Compound & Symmetry & Case & Method & Remark & Result & experiment \\
\hline
AuAgSn & R3m, no. 160 & - & TPSS & doubtful & mean magnitude of the group velocity on the Fermi surface 9.275 10⁵ m/s & - \\
hcp cobalt & - & - & PBE & - & mean magnitude of the group velocity on the Fermi surface 3.703 10⁵ m/s; maximum spin magnetic moment on a single atom 1.625 μ_B & ordered moment = 1.72 μB (for Co, 0 K, neutron diffraction) \\
MgPb3 & Pm-3m, no. 221 & - & PBEsol & - & mean magnitude of the group velocity on the Fermi surface 7.595 10⁵ m/s; Hill-averaged shear modulus GH 12.20 GPa; VRH-averaged elastic modulus E 33.62 GPa; second-order elastic constant C11 55.93 GPa; second-order elastic constant C12 41.04 GPa; second-order elastic constant C44 16.98 GPa & - \\
NbRu & P4/mmm & at 20 GPa & vdW-DF-C09 & - & mean magnitude of the group velocity on the Fermi surface 5.033 10⁵ m/s & - \\
L12-ordered Cu3Ag & - & under biaxial strain of +1% in the (001) plane & TPSS & doubtful & mean magnitude of the group velocity on the Fermi surface 8.641 10⁵ m/s & - \\
TiTaRu2 & P4/mmm, no. 123 & under biaxial strain of +1% in the (001) plane, other dimensions fixed & r2SCAN & - & mean magnitude of the group velocity on the Fermi surface 3.105 10⁵ m/s; strain energy 4.314 meV/atom; average in-plane stress (σxx + σyy)/2 (tensile > 0) 4.829 GPa & - \\
V2CO & P-6m2 & - & PBE & - & mean magnitude of the group velocity on the Fermi surface 2.143 10⁵ m/s & - \\
Gd2SeP & R-3m & +0.5% biaxial strain in the (0001) plane & PBE & - & mean magnitude of the group velocity on the Fermi surface 4.048 10⁵ m/s; maximum spin magnetic moment on a single atom 6.933 μ_B & - \\
MnTe (manganese telluride) & P63/mmc, no. 194 & P = 2 GPa & PBEsol & - & mean magnitude of the group velocity on the Fermi surface 3.132 10⁵ m/s; maximum spin magnetic moment on a single atom 3.560 μ_B & MnTe (NiAs type, P63/mmc) at ambient pressure: ordered moment = 5 μB (for Mn) \\
In2AuSn & P3m1, no. 156 & - & revPBE & doubtful & mean magnitude of the group velocity on the Fermi surface 8.820 10⁵ m/s & - \\
B2 MnPd & Pm-3m & - & r2SCAN & not the ground state; doubtful & mean magnitude of the group velocity on the Fermi surface 5.421 10⁵ m/s & - \\
ZrN (zirconium nitride) & P63/mmc, no. 194 & - & PBE & doubtful & mean magnitude of the group velocity on the Fermi surface 4.673 10⁵ m/s & - \\
Bi (bismuth) & Pm-3m, no. 221 & P = 10 GPa & PBE & - & mean magnitude of the group velocity on the Fermi surface 18.19 10⁵ m/s & - \\
PbSn & Pm-3m, no. 221 & - & WC & doubtful & mean magnitude of the group velocity on the Fermi surface 11.82 10⁵ m/s; energy relative to the P4/mmm phase -84.08 meV/atom & - \\
Ag2Hg & P6/mmm, no. 191 & with the lattice vectors of Ag2Bi & PW91 & doubtful & mean magnitude of the group velocity on the Fermi surface 10.07 10⁵ m/s & - \\
YIn3 & Pm-3m, no. 221 & P = 10 GPa & PBEsol & doubtful & mean magnitude of the group velocity on the Fermi surface 6.604 10⁵ m/s & - \\